With rev-vdW-DF2//r²SCAN+rVV10, we obtain for the ligand transfer F* + AlCl(CH3)2 → Cl* + AlF(CH3)2, which hands Cl to a top Ga atom (originally bonded to 3 F and 2 O) on fluorinated β-Ga2O3(010) with 11.6 F/nm² (1.37 nm² surface cell) (remark: not checked against measurements; the ligand ends on another atom; the surface is metastable, as it has a lower form) a reaction energy (from the most strongly bound state found to the separated products) of 2.17 eV. Calculations on the etch step (*Cl)2(*PH)GaCl → the surface without it + GaCl3(g) (GaCl3 leaving; once the site has reacted with 3 HCl) on clean GaP(110) surface (1.25 nm² surface cell) with HSE06-D3(BJ)//r²SCAN+rVV10 (remark: not checked against measurements) yield a reaction energy (to the separated products) of 2.03 eV. With rev-vdW-DF2, we obtain for the dissociation of adsorbed SiCl2 into adsorbed SiCl and Cl on the Co/Si-terminated CoSi2(110) surface (remark: not checked against measurements) a reaction energy (each species adsorbed separately) of -0.48 eV. Calculations on the elementary step AlH2(N(CH3)3)* → AlH(N(CH3)3)* + H* over the Al-terminated NiAl(100) slab with rev-vdW-DF2 (remark: this method puts whole depositions too far uphill) yield a reaction energy (each species adsorbed separately) of -0.18 eV.